{"formula": "gaseous Cr(tBu-amd)2(C4H6N3) (C4H6N3 has SMILES Cc1n[n-]c(C)n1)", "case": "from the crystal with space group C2/c, 2 formula units per primitive cell", "xc": "rev-vdW-DF2", "electric dipole moment [D]": 3.24, "lowest harmonic frequency ω_min [cm^-1]": 15, "⟨Cr–N⟩ [Å]": 2.040}
{"formula": "gaseous Pt(CH3)(NH2)(cod)", "case": "cod: 1,5-cyclooctadiene", "xc": "ωB97X-D3(BJ)", "electric dipole moment [D]": 3.53}
{"formula": "gaseous Sn(CH3)I3", "xc": "ωB97X-D3(BJ)", "electric dipole moment [D]": 2.20}
{"formula": "gaseous triplet RuH(PH2)(tmm)(CO)2", "case": "tmm: trimethylenemethane", "xc": "ωB97X-D3(BJ)", "remark": "a species has a lower, rearranged form; a species is a high-lying triplet, not what would really form", "electric dipole moment [D]": 1.56}
{"formula": "gaseous SnCl2F2", "xc": "ωB97X-D3(BJ)", "electric dipole moment [D]": 1.49}
{"formula": "gaseous W(HCOO)(CH3)5", "xc": "ωB97X-D3(BJ)", "electric dipole moment [D]": 0.72}
{"formula": "gaseous Ca(C12H26O6)(hfac)2 (C12H26O6 has SMILES COCCOCCOCCOCCOCCOC)", "case": "from the C2/c crystal, 4 f.u. per primitive cell, hypothetical, assumed isostructural with the Ba analogue", "xc": "rev-vdW-DF2", "electric dipole moment [D]": 0.48, "⟨Ca–O⟩ [Å]": 2.606}
{"formula": "gaseous LiMg(hmds)3", "case": "from the crystal with space group P-1, 2 formula units per primitive cell", "xc": "rev-vdW-DF2", "electric dipole moment [D]": 5.65, "⟨Mg–N⟩ [Å]": 2.065, "⟨Li–N⟩ [Å]": 2.006, "mean bridged Li-Mg distance [Å]": 2.647}
{"formula": "gaseous WO((CH3)3CNH)F3", "xc": "ωB97X-D3(BJ)", "electric dipole moment [D]": 5.72}
{"formula": "gaseous Hf(CH3CH(CH3)O)Cl3", "xc": "ωB97X-D3(BJ)", "electric dipole moment [D]": 3.82}
{"formula": "gaseous TiH4", "xc": "ωB97X-D3(BJ)", "electric dipole moment [D]": 0.00}
{"formula": "gaseous Cu(HCOO)(dmap)", "case": "dmap: 1-dimethylamino-2-propoxide", "xc": "ωB97X-D3(BJ)", "electric dipole moment [D]": 5.61}